Computed values

With HSE, we obtain for the (311) surface of BaBi3 (space group Pm-3m) (7.6 Å film) (remark: doubtful) a DOS within ~0.2 eV of EF of 0.416 states/eV per atom.